First-principles data

film of orthorhombic MgB₇(010) on cubic Ca₃SnO(110) by r2SCAN+rVV10 => work of interfacial separation 2.35 J/m^2, minimum interfacial distance 2.09 Å, potential step due to the interface dipole 1.73 eV
Sb(0001) on ZrO2(001) (baddeleyite structure) by r2SCAN+rVV10 (remark: this method failed a lab check: a work of adhesion's change between two substrates) => work of separation (WoS) 0.45 J/m^2, interfacial work of adhesion (bounded above by 2γ of the metal) 0.45 J/m^2
film of fluorite-type PtIn₂(111) on cubic GaP(111)B by r2SCAN+rVV10 (remark: this method failed a lab check: work of separation) => work of interfacial separation 1.48 J/m^2
film of MgCu2-type HfMo₂(111) on β-Li₃Sb(111) by r2SCAN+rVV10 (remark: this method failed a lab check: work of separation) => work of interfacial separation 1.89 J/m^2